formula	space group	case	functional	phononic part of the thermal conductivity [W m⁻¹ K⁻¹]	lattice thermal conductivity κ_pure of isotopically pure material [W m⁻¹ K⁻¹]	polycrystalline lattice thermal conductivity (100 nm grain size) [W m⁻¹ K⁻¹]	lattice heat diffusivity [mm²/s]	C_V [MJ/(m³ K)]	heat-capacity-weighted anharmonic phonon linewidth as a percentage of frequency	expt.
Mn2GeO4	Pnma	at 300 K	r2SCAN+U	3.8	3.8	2.8	1.4	2.65	3.3	-
BiSbTe3	R3m	at 300 K	r2SCAN+rVV10	1.4	1.4	1.1	1.2	1.20	2.8	BiSbTe3 (R-3m): thermal conductivity 1 W/(m K) (lattice part, p-type)